With r2SCAN+D3(BJ)-ATM+SOC, we obtain for a sheet of TaMoSe4 (Pm) (1 layer) a work function φ of 5.57 eV.
Calculations on the (1 1 0) facet of Ti4CuGa5 (P4/m, #83) (slab thickness = 8.8 Å) with r2SCAN+SOC yield a work function φ of 3.56 eV.
Calculations on the (0 0 1) facet of TaIr (Pmma, #51) (slab thickness = 14.4 Å) with HSE06 yield a work function φ of 4.51 eV.
With BEEF-vdW, we obtain for a (110) film of Sr4Ca3 (about 10 Å thick ({110} on the underlying cubic axes), with Ba for the outermost Ca) a work function φ of 2.76 eV.
With vdW-DF-C09, we obtain for the (1 1 0) facet of Pd8Sn (I4/mmm, #139) (slab thickness = 5.9 Å) a work function φ of 5.04 eV.
Calculations on the (110) surface of Co2Pt (I4/mmm) (9.3 Å film) with HISS (remark: doubtful: the cells may be in different spin or electronic states, so their differences needn't come from the stated change) yield a work function φ of 4.59 eV.
Calculations on the (110) surface of Mg5Ni (P4/mmm) (8.8 Å film) with r2SCAN+rVV10 yield a work function φ of 3.82 eV.
With MS1, we obtain for a (0001) thin film of Rh2Pd3 (approx. thickness: 11 Å, orientation: {111} (parent cubic basis)) a work function φ of 5.17 eV.
With optPBE-vdW, we obtain for the (0 1 0) facet of Sr4Cu2Al3 (C2/m, #12) (slab thickness = 6.0 Å) a work function φ of 2.83 eV.
With PBEsol, we obtain for the (1 0 0) facet of Y2Pd2In (P4/mbm, #127) (slab thickness = 7.7 Å) a work function φ of 3.21 eV.
Calculations on a (001) thin film of CsF2 (approximately 11 Å thick) with PBEsol yield a work function φ of 6.94 eV.
With HSE06, we obtain for a sheet of Pd5BiSe2 a work function φ of 5.06 eV.
Calculations on the (0001) facet of MgPd4Sn2 (R-3m, #166) (slab thickness = 21.7 Å) with optB88-vdW yield a work function φ of 4.62 eV.
With r2SCAN, we obtain for the (0 0 1) facet of SnGe2 (Cmcm, #63) (H-capped slab of thickness 13.7 Å) a work function φ of 4.00 eV.
Calculations on the (10-11) surface of Ir4Ni (R-3m) (4.6 Å film) with r2SCAN yield a work function φ of 5.34 eV.
With N12, we obtain for the (010) surface of UReB4 (Cmmm) (13.9 Å film) a work function φ of 2.84 eV.
With r2SCAN+SOC, we obtain for the (10-10) facet of Sc6RuGa2 (P-62m, #189) (slab thickness = 19.8 Å) a work function φ of 3.32 eV.
With HISS, we obtain for the (0 0 1) facet of Pd4Al (P213, #198) (slab thickness = 13.2 Å) a work function φ of 4.61 eV.
Calculations on a (100) thin film of AuCu2In4 (slab thickness of about 11 Å, indexed in the ordered cell, In atoms nearest the surface replaced with Ag) with r2SCAN yield a work function φ of 4.07 eV.
With PBEsol, we obtain for the (100) surface of BaNiGa3 (I4mm) (11.0 Å film) a work function φ of 3.42 eV.
Calculations on the (10-11) facet of Au6AgSn8 (R-3, #148) (slab thickness = 13.1 Å) with PBEsol yield a work function φ of 4.34 eV.
Calculations on the (001) surface of AuGaTe3 (P-1) (12.5 Å film) with PBEsol (remark: doubtful) yield a work function φ of 4.94 eV.
Calculations on the (1 1 0) facet of Y3ScAg2 (P4/mmm, #123) (slab thickness = 5.0 Å) with mBEEF yield a work function φ of 3.05 eV.
With MS-PBEl, we obtain for the (0 0 1) facet of Sr2Au (Pnnm, #58) (slab thickness = 11.2 Å) a work function φ of 2.59 eV.
With r2SCAN+SOC, we obtain for the (110) surface of AgInBi (F-43m) (12.0 Å film) a work function φ of 4.18 eV.
With r2SCAN+rVV10, we obtain for the (10-10) facet of PtNi3 (R-3m, #166) (slab thickness = 5.3 Å) a work function φ of 4.82 eV.
With r2SCAN, we obtain for the (1 0 0) facet of Zr3FeCu (C2/m, #12) (slab thickness = 3.9 Å) a work function φ of 2.93 eV.
With r2SCAN, we obtain for the (1 0 0) facet of Co2PtNi8 (C2/m, #12) (slab thickness = 18.4 Å) a work function φ of 4.49 eV.
Calculations on the (1 1 0) facet of TaAu5 (C2/m, #12) (slab thickness = 11.1 Å) with optPBE-vdW yield a work function φ of 5.17 eV.
Calculations on a (100) thin film of CuNiO2 (slab thickness of about 7 Å, indexed in the ordered cell, Cu atoms nearest the surface replaced with Na) with BEEF-vdW yield a work function φ of 4.94 eV.
Calculations on a two-dimensional crystal of W2S3Te (Cm, #8) (3L) with optB86b-vdW (remark: doubtful) yield a work function φ of 5.87 eV.
Calculations on a two-dimensional crystal of Hf2TiTe6 (C2/m, #12) (2L) with r2SCAN+D3(BJ) yield a work function φ of 4.90 eV.